{"compound": "rhodarsenide (Rh2As)", "system": "(101)-oriented surface", "method": "GGA-PBEsol", "E_vac − EF [eV]": 4.93}